Within DFT (r2SCAN), Ir on Ti's site in rutile TiO2 (P42/mnm) (remark: the spin is unsure) is found to have a local moment on the Ir atom (charge 0, in its PAW sphere) of 0.62 μB.

Within DFT (r2SCAN), substitutional iridium on the indium site in rhombohedral ZnInGaO$_{4}$ (R3m, no. 160) (remark: the spin is unsure) is found to have a local moment on the Ir atom (charge +1, in its PAW sphere) of 0.72 μB.